First-principles data

Ba5W2O11 (space group C2/m) | r²SCAN+rVV10 | net magnetic moment μ: 0.00 Bohr magnetons per atom
YAgPo2 (space group P-421m) | r²SCAN+rVV10 | net magnetic moment μ: 0.00 Bohr magnetons per atom
PuNi (space group Cmcm) | r²SCAN | net magnetic moment μ: 2.77 Bohr magnetons per atom
LiOH (space group P213) | r²SCAN | net magnetic moment μ: 0.00 Bohr magnetons per atom
ThNi (space group I41/amd) | GGA-PBE | net magnetic moment μ: 0.00 Bohr magnetons per atom
LiZnSbS4 (space group I-4) | r²SCAN+rVV10 | net magnetic moment μ: 0.00 Bohr magnetons per atom
InGaS3 (space group Cmc21) | HSE06+D3 | net magnetic moment μ: 0.00 Bohr magnetons per atom
LaRu2C2 (space group Fddd) | r²SCAN | net magnetic moment μ: 0.00 Bohr magnetons per atom
TaRhTe2 (space group P3m1) | r²SCAN+rVV10 | net magnetic moment μ: 0.00 Bohr magnetons per atom
half-Heusler LuPdSb | r²SCAN+rVV10 | net magnetic moment μ: 0.00 Bohr magnetons per atom
Ir3ZnB2 (space group Pmmm) | r²SCAN | net magnetic moment μ: 0.00 Bohr magnetons per atom
LaRh (space group Cmcm) | GGA-PBE | net magnetic moment μ: 0.00 Bohr magnetons per atom
CaLuIr2 (space group Fm-3m) | GGA-PBE | net magnetic moment μ: 0.00 Bohr magnetons per atom
Zr2Ru3Ir (space group P63/mmc) | r²SCAN (remark: the magnetic order is undecided) | net magnetic moment μ: 0.06 Bohr magnetons per atom
NbOCl2 (space group C2/m) | r²SCAN+rVV10 | net magnetic moment μ: 0.00 Bohr magnetons per atom
ZrNCl (space group R-3m) | r²SCAN+rVV10 | net magnetic moment μ: 0.00 Bohr magnetons per atom
TaTeSe (space group R3m) | optB86b-vdW | net magnetic moment μ: 0.00 Bohr magnetons per atom
BaLaGaO4 (space group P212121) | r²SCAN | net magnetic moment μ: 0.00 Bohr magnetons per atom
ThNTe (space group P4/nmm) | r²SCAN+rVV10 | net magnetic moment μ: 0.00 Bohr magnetons per atom
Pb3O2I2 (space group C2/m) | r²SCAN+rVV10 | net magnetic moment μ: 0.00 Bohr magnetons per atom
CsRbH2 (space group Fm-3m) | r²SCAN+rVV10 | net magnetic moment μ: 0.00 Bohr magnetons per atom
PbAl2Te4 (space group I-42m) | HSE06+D3 | net magnetic moment μ: 0.00 Bohr magnetons per atom
RbAcMo2O8 (space group I4/m) | r²SCAN | net magnetic moment μ: 0.00 Bohr magnetons per atom
half-Heusler ZrRuSb | r²SCAN | net magnetic moment μ: 0.00 Bohr magnetons per atom
Ca7Ag4Si4 (space group Immm) | r²SCAN | net magnetic moment μ: 0.00 Bohr magnetons per atom
SrMo2O5(SeO3)2 (space group P-1) | r²SCAN+rVV10 | net magnetic moment μ: 0.00 Bohr magnetons per atom
PtPbBi (space group P213) | r²SCAN+rVV10 | net magnetic moment μ: 0.00 Bohr magnetons per atom
Ra2Pd3Tl (space group Cm) | r²SCAN | net magnetic moment μ: 0.00 Bohr magnetons per atom
LiSmS2 (space group R-3m) | r²SCAN (remark: 4f moments left out) | net magnetic moment μ: 0.00 Bohr magnetons per atom
Ra2Rh5B4 (space group Fmmm) | r²SCAN | net magnetic moment μ: 0.00 Bohr magnetons per atom
NbRhSb (space group Pnma) | GGA-PBEsol | net magnetic moment μ: 0.00 Bohr magnetons per atom
SrPtP (space group I41md) | r²SCAN | net magnetic moment μ: 0.00 Bohr magnetons per atom